Ge on Si's site next to interstitial Cu in diamond cubic Si (space group Fd-3m) (charge 0, spin 1/2, about C2v symmetry, nucleus: Si with 4 Si at 2.36 Å, 4.71 Å from the atom with the most spin, mean of 2 alike) was studied in r2SCAN on HSE06 geometries (remark: probably depends on the cell's size), where its site spin magnetisation (Voronoi-cell integration) equals 0.004 electrons.
The band of the Hf-N stretch of NH bonded to two Hf and Mo (mixed with the antisymmetric Hf-O stretch of OH bonded to two Hf; bend of OH bonded to two Hf and Mo; one mode per cell) at the reacting site after the step N-H* + MoO2Cl2 → N-MoO2Cl* + HCl on aminated monoclinic HfO2(001), with 3.8 bridging NH2 and 3.8 bridging OH per nm² (1.1 nm² cell) was studied in rev-vdW-DF2 (remark: the product may have lower forms), where its average length of the stretching bonds equals 2.167 Å.
a 2-atom Sb nanocluster on a single-layer 1T-SnS2 nanosheet (best structure from the search, no reaction with the substrate) was studied in rev-vdW-DF2 (remark: the same calculation in r2SCAN+rVV10 missed its lab check), where its binding energy per atom relative to isolated adatoms (positive = bound) equals 0.46 eV, its adatom detachment energy (one atom, final state an isolated adatom) equals 0.91 eV and its binding energy per atom relative to free atoms (positive = bound) equals 1.96 eV.
the aqueous cleavage of the Si-H bond of Si(OSiH3)(SiH3)2-H (a cluster model of silicon's native oxide) by F⁻ with NH4⁺ (3 further explicit waters, etchant at 1 mol/L, its parts already together, associative path) was studied in ωB97M-V/C-PCM//B3LYP-D4 (remark: this method missed its lab check), where its overall free-energy barrier ΔG‡ (25 °C, largest climb from the reactants or any earlier minimum) equals 76.8 kJ mol⁻¹ and its log10 of the Eyring rate constant per bond (s⁻¹) at 25 °C and 1 M preassociated etchant equals -0.7.
The reaction Cu* + HCl(g) + 2 CO(g) → Cu vacancy holding 1 H + CuCl(CO)2(g) at a top Cu atom (originally bonded to 1 O) on Cu2O(111) at zero adsorbate coverage (1.24 nm² supercell) was studied in rev-vdW-DF2//r2SCAN+rVV10 (remark: not checked against measurements; its electronic state is in doubt), where its overall energy of reaction per atom etched equals -1.16 eV.
InN (P63mc) at a doping level of 2.0×10²¹ cm⁻³ (6.25% substitution of N by S) (periodic charge-neutral doping, pristine r2SCAN lattice constants, SOC not included) was studied in LAK on r2SCAN geometries (remark: the same calculation in HSE06 missed its lab check), where its theoretical E_g(doped) − E_g(undoped), taken between host-like band edges equals 0.042 eV.
an additional indium atom in the amorphous WO3 matrix (q = +3, mean over supercells) was studied in DFT-r2SCAN (remark: a learned potential made the glass), where its Bader charge of In at the start of migration equals 2.13 e, its total magnetization at the starting point of the migration path equals 0.0 Bohr magnetons, its distance from In to its nearest atom at the start of migration equals 2.06 Å and its glass strain energy at the initial minimum of the migration path equals 3.17 eV.
Within LAK on r2SCAN geometries, a Ga atom (neighbours O at 1.88, 1.93 and 1.94 Å; H at 1.54 Å; nearest metal Ga at 2.76 Å; 1.54 Å from the defect) at an O vacancy holding one H (charge 0; as H on metal; the missing O was bonded to 3 Ga; nearest metals Ga at 1.6 Å, Ga at 1.8 Å, Ga at 2.3 Å, Ga at 3.3 Å and Ga at 3.7 Å) in amorphous Ga2O3 (remark: a learned potential made the glass; this form is never the stable one in HSE06) is found to have a s-projected atomic spin population (PAW sphere) of -0.006 electrons, an on-site p spin magnetisation within the PAW radius of 0.019 electrons and a d component of the site-projected spin magnetisation (PAW sphere) of 0.012 electrons.
Within HSE06-D3(BJ)//r2SCAN+rVV10, the reaction SiH2CH3* → SiH2* + CH3* (decomposition of an adsorbed fragment; the group's CH3 moves to a surface Ge atom that is two bonds from its site, and its Si atom bonds to a surface Ge atom that is two bonds from its site) at the two atoms of one dimer (Ge-SiH2CH3 and Ge-H) on otherwise uncovered germanium (001) surface with 2×1 periodicity (2.56 nm² supercell) (remark: not checked against measurements; a state with two lone dangling bonds may have a lower, spin-polarized form; the reference surface relaxed to a lower form) is found to have a reaction energy (ΔE_rxn) of 0.41 eV.
A scandium monovacancy paired with an aluminum-for-scandium substitution in bixbyite scandium(III) oxide (charge 0, C1 symmetry, local vibrational mode: the 2nd highest of 2 found about its light atoms, mostly of atoms other than the defect's Al and O) was studied in RPBE at r2SCAN's lattice (remark: its lab check passed, but had no case like this; may lie within the host's longitudinal optical band), where its vibrational frequency in the harmonic approximation equals 712 cm^-1.
Within RPBE//rev-vdW-DF2, the HCOOH* → HCOO* + H* step on ruthenium(10-15) carrying 2.4 preadsorbed N,N'-dimethylacetamidinate (Me-amd) ligands per nm² (1.69 nm² cell, Me-amd: N,N'-dimethylacetamidinate) (remark: the reactant is unbound in this method, so this means little) is found to have a transition-state energy relative to the adsorbed reactant of 0.29 eV.
An ordered alloy with Au substituting for 1 of 16 W atoms in tungsten (space group Im-3m) (W15Au cell in Pm-3m, no net charge) was studied in DFT-PBEsol, where its lattice constant a_avg expressed for the parent unit cell equals 3.161 Å.
Within DFT-r2SCAN, the F_O defect in a-In-Zn-O (In/Zn = 1/2) (charge +1, as a fluoride ion, with F bonded to In at 2.14 Å, Zn at 2.20 Å, In at 2.30 Å) (remark: a learned potential made the glass) is found to have a highest harmonic frequency from a partial Hessian of the defect atoms only of 394 cm^-1 and a Bader charge on that F atom of -0.81 e.
Mg on Si's site next to Ti on Si's site in β-Si3N4 (space group P63/m) (charge -1, C1 symmetry, local vibrational mode: the highest of 4, mostly of atoms other than the defect's Mg) was studied in RPBE at r2SCAN's lattice, where its vibrational frequency in the harmonic approximation equals 1189 cm^-1.
Within DFT-r2SCAN, a Ga atom (bonded to 3 O and 1 H; to 4 O without the defect; 1.75 Å from the defect) at an O vacancy holding one H (charge +1; as H on metal; the missing O was bonded to 3 Ga; nearest metals Ga at 1.9 Å, Ga at 2.2 Å, Ga at 2.5 Å, Ga at 3.4 Å and Ga at 3.4 Å) in amorphous oxide of In and Ga in the atomic ratio 1:5 (remark: not checked against measurements; a learned potential made the glass; includes a lasting rearrangement of the glass; without the cell's charged background, about 0.2 eV higher per unit of positive charge; with the core hole its sign may differ) is found to have an initial-state ΔBE(Ga 1s) vs. the Ga mean in the defect-free film of 0.72 eV and an initial-state gallium 1s core-electron binding energy minus that of the same atom without the defect of 0.65 eV.
Zinc diffusing by the vacancy mechanism in Ta2AlC (space group P63/mmc) (substitutional on the Al site, paired with V_Al) was studied in PBEsol on r2SCAN geometries (remark: not checked against measurements), where its impurity–vacancy binding energy (positive if attractive) equals -0.05 eV.
the gas-phase ion-pair formation e⁻ + AsH2(SMe) → AsH2⁻ + SMe⁺ (rearranged) + e⁻ was studied in B2GP-PLYP-D3(BJ)//ωB97X-D3(BJ) (remark: not checked against measurements), where its thermodynamic threshold energy at 0 K equals 9.19 eV.
Within DFT-HSE06, oxygen interstitial (O_i) in amorphous Ga-Zn oxide with Ga:Zn = 2:1 (at a site where it rests at charge 0 as a peroxide ion, with O bonded to Ga at 1.96 Å, Zn at 2.02 Å, and O bonded to Zn at 1.98 Å, Ga at 1.98 Å, Fermi level at the conduction band minimum, against ½O2) (remark: a learned potential made the glass; not checked against measurements, and a related check on crystals missed; one site in one model) is found to have an E_form, charge state 0 of 1.15 eV.
A Ga atom (with a share of the trapped electrons; neighbours O at 1.87, 1.89 and 1.91 Å; nearest metal Ga at 2.42 Å; 1.61 Å from the defect) at an O vacancy holding one H (charge -1; as H on metal; the missing O was bonded to 2 Ga and 1 Zn; nearest metals Ga at 1.6 Å, Ga at 1.6 Å, Zn at 2.3 Å, Ga at 2.9 Å and Ga at 3.1 Å) in amorphous Ga-Zn oxide (Ga:Zn = 5:1) was studied in r2SCAN ΔSCF (remark: not checked against measurements; a learned potential made the glass; metals trap two of the electrons; without the cell's charged background, about 0.2 eV higher per unit of positive charge), where its XPS chemical shift ΔE_b of the Ga 2p level relative to its mean in the defect-free film equals -0.62 eV.
Within DFT (LDA), cation-deficient wurtzite Zn0.67Mg0.33O with 6.25% of cation sites vacant to compensate Sc on 12.5% of cation sites (stress-free, Zn23Mg16Sc6O48 SQS supercell, one configuration, monodomain) (remark: the same calculation in r2SCAN+rVV10 missed its lab check; functionals disagree widely) is found to have a thin-film piezoelectric coefficient d33,f along c, substrate-clamped of 42.26 pm/V.
The reaction Si-H + H2S → Si-SH + H2 of one molecule with one Si-H bond in hydrogenated amorphous silicon-carbon alloy (a-SiC:H) with 42 at.% H (model composition Si40C44H60) (one representative bond, length 1.49 Å, reacting Si center with 2 H and 2 C neighbors, departing H with 1 Si) was studied in r2SCAN+rVV10 (remark: barely checked against measurements; the glass is a bond-switching model; probably about 0.2 eV too low, to judge by coupled cluster on molecules), where its reaction barrier measured from the free molecule and the empty glass equals 2.40 eV and its ΔE‡ relative to the molecule's lowest minimum beside the bond equals 2.10 eV.
the reaction of H3O⁺(aq) with the GeO2 model cluster Ge(OH)3-OGe(OH)3 that hydrolyzes the Ge–O bond (no further explicit waters, etchant at 1 mol/L, associative path) was studied in ωB97M-V/C-PCM//B3LYP-D4 (remark: this method missed its lab check; with so few waters the separated reactants lie too high, so the etchant seems too reactive), where its G(reactant complex) − G(separated reactants) at 25 °C equals -22.1 kJ mol⁻¹, its ΔG at 25 °C from the separated reactants to the first transition state (Ge–O bond formation with hydrogen transfer) equals 25.4 kJ mol⁻¹, its G(adduct intermediate) − G(separated reactants) at 25 °C equals -16.9 kJ mol⁻¹, its Gibbs free energy of TS2 (Ge–O bond cleavage) relative to the separated reactants at 25 °C equals 19.5 kJ mol⁻¹ and its Gibbs free energy of the product complex relative to the separated reactants at 25 °C equals 15.0 kJ mol⁻¹.
the gas-phase dissociation AsH2(hmds)⁺ → AsH2 + hmds⁺ (rearranged) (hmds: bis(trimethylsilyl)amido) was studied in ωB97M-V//ωB97X-D3(BJ) (remark: not checked against measurements), where its D(0 K) equals 0.68 eV.
A silicon-for-boron substitution paired with a beryllium-for-boron substitution in hexagonal boron nitride (at the measured lattice, charge -1, spin 1/2, about C1 symmetry, nucleus: N with 1 B at 1.40 Å, 1 Be at 1.57 Å and 1 Si at 1.66 Å, 1.66 Å from the atom with the most spin) was studied in PBEsol on HSE06 geometries (remark: this charge is never the stable one), where its a_iso(¹⁴N) equals 10.9 MHz, its axial part b of the ¹⁴N hyperfine interaction (A∥ = a_iso + 2b) equals 4.96 MHz, its quadrupolar coupling constant C_Q for nitrogen-14 equals -1.97 MHz and its site spin magnetisation (Voronoi-cell integration) equals 0.091 electrons.
An oxygen monovacancy paired with a carbon-for-aluminum substitution in alpha-aluminium oxide (space group R-3c) (M_tot = 0 μ_B at q = +3, M_tot = 1 μ_B at q = +2, metastable state at q = +2) was studied in HISS (remark: it has rearranged away from the named sites; one charge is never the lowest (negative U); an unsure charge correction; such values missed their lab check), where its luminescence band width at 0 K for capture of an electron by the defect with charge +3 equals 0.80 eV and its emission FWHM at 0 K for hole capture in charge state +2 equals 0.84 eV.
the aqueous Hf(OH)F2-OHf(OH)3 + H3PO4 reaction (Hf–O cleavage, HfO2 cluster model) (plus 3 explicit H2O, etchant conc. 1 M, route beginning with attachment of the incoming group to the metal) was studied in ωB97M-V/C-PCM//B3LYP-D4 (remark: this method missed its lab check; the change with temperature is unreliable; the metal has fewer neighbors than in many solids, so may react far more easily than its film; the metal may hold too few waters; ωB97M-V's barriers on metals are below measured ones; forms with a further bridge, which can be much lower, were left out), where its log10 of the per-bond transition state theory rate in s⁻¹ at 80 °C in 1 M etchant equals -1.6 and its log10 of the per-bond transition state theory rate in s⁻¹ at 160 °C in 1 M etchant equals 0.6.
Within r2SCAN+rVV10//rev-vdW-DF2, the reaction (CH3)3CNH2* → CH3C(CH2)(CH3)NH2* + H* on Mo(110) precovered with 1.7 C6H6 per nm² (1.75 nm² cell) (remark: the same calculation in rev-vdW-DF2 missed its lab check on clean surfaces' barriers; any barrier to entering the layer is left out) is found to have a transition-state energy referenced to the vapour-phase reactant of -0.65 eV.
near-interfacial Si-site C in the Al2O3/4H-SiC(0001) system (distance 3.4 Å into the 4H-SiC layer from interface 1, 4H-SiC Si-face (0001) / Al2O3, site with 4 bonds to C) was studied in TASK (remark: one site in one model; a metastable level in HSE06; the same calculation in HSE06 missed its lab check), where its Fermi level above the 4H-SiC VBM at which charge states -1 and -2 have equal formation energy equals 2.85 eV.
AlI3* → AlI2* + I* on Al3Ta(110), Al-terminated, 8.6 CH3O nm⁻² precoverage (supercell area of 1.4 nm²) was studied in rev-vdW-DF2 (remark: this method missed its lab check on clean surfaces' barriers; the layer has a lower arrangement that the search missed; the surface itself rearranges; only an estimate, as no saddle converged; it binds differently on the clean surface), where its ΔE_a,app (covered − clean), with gas-phase reference states equals 2.59 eV.
Within rev-vdW-DF2, the band of the O-H stretch of OH bonded to In (one mode per cell) at the reacting site after the step In-O-H* + HfCl4 → In-O-HfCl3* + HCl (earlier: InMe3 binds at O-H and loses Me as CH4, then H2O replaces the grafted group's Me with OH, releasing CH4 (twice)) on (101)-oriented alpha-cristobalite SiO2 with 4.9 Q3 Si-OH surface sites per nm² (1.6 nm² surface cell) (remark: such values missed their lab check in r2SCAN+rVV10; the product may have lower forms) is found to have a vibrational frequency in the harmonic approximation of 3687 cm^-1.
Within DD-r2SCAN, an aluminum-for-titanium substitution in rutile titania (total spin moment of 1 μB in the 0 charge state and 0 μB in the -1 charge state) (remark: depends on the cell's size; the host also self-traps holes; from an extrapolated curve; such barriers missed their lab check, and real ones can be far lower) is found to have a classical hole trapping barrier from configuration-coordinate potential energy curves, defect charge -1 before capture of 0.15 eV and a Marcus activation energy for hole capture by the defect in charge state -1 of 0.15 eV.
Within PW6B95-D3(BJ)//ωB97X-D3(BJ), the product complex of the gas-phase ligand exchange Rh(C2H4)2(acac) + AlCl3 → Rh(C2H4)2Cl + Al(acac)Cl2 (singlet; acac: acetylacetonate) (remark: not checked against measurements) is found to have an enthalpy relative to the separated reactants at 298 K of -194.9 kJ mol⁻¹.